Simulation summary

Q: What does r2SCAN+rVV10 give for Cs2CeBr6 (Fm-3m)?
A: The density is 4.43 g/cm³, the energy above competing phases is -58 meV/atom and the cohesive energy is 3.64 eV/atom.

Task: estimate the r2SCAN+rVV10 result for TlFeSe$_2$ (C2/m, No. 12).
Answer: density 6.70 g/cm³, energy above competing phases -71 meV/atom and cohesive energy 3.63 eV/atom

Task: estimate the rev-vdW-DF2 result for CaSi2H4I2 (Fmm2).
Answer: density 3.09 g/cm³ and energy above competing phases 82 meV/atom

When UN2 (Fm-3m) is measured, the density is 11.73 g/cm³ (cubic, theoretical (full) density).
Q: What does r2SCAN give for UN2 (Fm-3m)?
A: The density is 12.12 g/cm³ and the cohesive energy is 6.57 eV/atom.

Task: estimate the r2SCAN+rVV10 result for CsPtI$_5$ (C2/m, No. 12).
Answer: density 5.89 g/cm³, energy above competing phases 31 meV/atom and cohesive energy 2.68 eV/atom

Q: What does r2SCAN give for ordered Cd$_{0.5}$Zn$_{0.5}$S$_2$C$_2$N$_2$ (C2, No. 5)?
A: The density is 1.60 g/cm³, the energy above competing phases is 317 meV/atom and the cohesive energy is 4.51 eV/atom.

In experiments on FeSbS (P21/c), the density is 6.72 g/cm³ (gudmundite, measured on natural mineral).
Task: estimate the r2SCAN result for FeSbS (P2$_1$/c, No. 14).
Answer: density 7.06 g/cm³, energy above competing phases 114 meV/atom and cohesive energy 3.64 eV/atom

Q: What does r2SCAN give for K2SnI4 (C2/m)?
A: The density is 3.39 g/cm³, the energy above competing phases is 14 meV/atom and the cohesive energy is 2.62 eV/atom.